Simulation summary

Calculations on a vacancy of C next to a vacancy of Si in 3C-SiC [F-43m] (3C polytype, charge 0, spin 1, about C3v symmetry) with DD-PBE0 on HSE06 geometries (remark: such values missed their lab check; not corrected for spin contamination) yield a spin-spin contribution to the zero-field splitting D of 1830 MHz and a magnitude of the spin-spin contribution to the fine-structure parameter E of 0.00 MHz.

Calculations on the N_i–B_Ga center in wurtzite GaN [P6_3mc] (net charge +1, S = 1 spin state, roughly Cs-symmetric) with DD-PBE0 on HSE06 geometries (remark: such values missed their lab check; not corrected for spin contamination) yield a spin-spin contribution to the zero-field splitting D of 15862 MHz and a magnitude of the spin-spin contribution to the fine-structure parameter E of 242 MHz.

Calculations on the Vac_Si–Ga_Si center in diamond cubic Si [Fd-3m] (-1 charge state, spin-1, near-C_3v symmetry) with r2SCAN on HSE06 geometries (remark: such values missed their lab check; not corrected for spin contamination) yield a spin-spin contribution to the zero-field splitting D of 654 MHz and a magnitude of the spin-spin contribution to the fine-structure parameter E of 0.00 MHz.

Calculations on the N_O–Al_Si center in alpha-quartz SiO2 (net charge 0, spin quantum number 1, approx. C1 local symmetry) with PBEsol on HSE06 geometries (remark: such values missed their lab check; not corrected for spin contamination; values under 150 MHz may be the supercell's) yield a spin-spin contribution to the zero-field splitting D of 40908 MHz and a magnitude of the spin-spin contribution to the fine-structure parameter E of 27 MHz.